First-principles data

1. Cs2KInF4 (space group Cm): DFT-PBEsol cell volume per atom 24 A^3/atom
2. LuScTa2N4O2 (space group Fmm2): DFT-r2SCAN onset of the high-absorption region (α ≥ 10/μm) 2.343 eV, spectral reflectance at 589 nm 30.90 %, index of refraction at 589 nm 3.487, absorption index k at 589 nm 0.225, index of refraction at 193 nm 1.893, absorption index k at 193 nm 1.618
3. orthorhombic In₅N₂Sb₃ (space group No. 44), under uniaxial strain of +1.6% in the [010] direction: MS1 density of states within about 0.2 eV of the Fermi energy 0.259 states/eV per atom
4. hexagonal MoV₂S₆ (space group No. 187): rev-vdW-DF2 cell volume per atom 18 A^3/atom
5. tetragonal Ru₄CrV₅ (space group No. 123): r²SCAN+rVV10 ΔEf -0.3 eV per atom
6. rhombohedral AgCo₄ (space group No. 166): DFT-HSE06 density of states within about 0.2 eV of the Fermi energy 0.464 states/eV per atom, degree of spin polarisation around EF -55.94 %, max. atomic spin moment ms 2.091 μB
7. cubic Co₇Fe (space group No. 225), -1% (001) biaxial strain: DFT-PBEsol strain energy per atom 2.157 meV atom⁻¹, mean in-plane stress σ∥ (positive = tensile) -3.176 GPa
8. tetragonal Bi₂CdMgLi₂ (space group No. 115): MACE-MPA-0+D3(BJ) (machine-learned potential) (remark: without LO-TO splitting) maximum zone-center phonon frequency (no LO-TO splitting) 271 cm⁻¹
9. Al6P2AsSb3 (space group P3m1): SevenNet-l3i5 (machine-learned potential) (remark: without LO-TO splitting) maximum zone-center phonon frequency (no LO-TO splitting) 398 cm⁻¹
10. tetragonal Na₂BrI (space group No. 123): DFT-PBEsol ΔEf -1.5 eV per atom
11. tetragonal CuIr (space group No. 141): SevenNet-0 (machine-learned potential) Voigt–Reuss–Hill shear modulus 52.54 GPa, Young's modulus (Voigt–Reuss–Hill average) 147.2 GPa, elastic constant C11 276.1 GPa, elastic constant C12 220.1 GPa, elastic constant C13 237.0 GPa, elastic constant C33 303.0 GPa
12. CaZnSi (space group P63/mmc), -1.5% biaxial strain in the (0001) plane: DFT-r2SCAN cell volume per atom 21 A^3/atom
13. monoclinic AlTi₂BaO₆ (space group No. 8), under uniaxial strain of -2% in the [001] direction: MACE-MPA-0 (machine-learned potential) cell volume per atom 11 A^3/atom
14. orthorhombic TiHfSi₄ (space group No. 22), -1.2% (001) biaxial strain: MACE-MPA-0 (machine-learned potential) cell volume per atom 15 A^3/atom
15. Rb3TeO3F3 (space group R3): DFT-PBEsol elastic constant C33 36.41 GPa, elastic constant C44 17.98 GPa, ν_VRH 0.316, vL (polycrystal) 3.457 km s⁻¹, isotropic aggregate VS 1.792 km s⁻¹, Debye temperature from elastic constants 223.8 K
16. trigonal Nb₃TiS₄Se₄ (space group No. 156): optB88-vdW+SOC calculated bandgap energy 0.0 eV
17. trigonal Al₄In₂N₃As₃ (space group No. 156): PET-OMat-S (machine-learned potential) lowest zone-center optical phonon frequency (negative if imaginary) 33.98 cm⁻¹
18. monoclinic Sn₂Ge₅Se₃Te₄ (space group No. 8), +3% (100) biaxial strain: GW (G0W0 from r²SCAN) calculated minimum direct band gap 0.268 eV
19. Ag2CdPbO4 (space group P2/m): WC ΔEf -0.7 eV per atom
20. orthorhombic InScY₂N₄ (space group No. 25): TASK (remark: doubtful) hole effective mass (harmonic mean over directions) 0.465 m_0
21. Al5N2P2Sb (space group R3m), on the lattice of Ga5N2P2Sb: DFT-HSE06 calculated bandgap energy 0.0 eV
22. hexagonal LaSH (space group No. 187), under 9 GPa: DFT (LDA) cell volume per atom 16 A^3/atom
23. tetragonal AlInS₂ (space group No. 122): DFT-PBEsol CBM effective mass 0.34 m_0
24. rhombohedral Cd₅SSeTe₃ (space group No. 160), R3m-ordered, unlike-pair fraction 14%: DFT-r2SCAN cell volume per atom 32 A^3/atom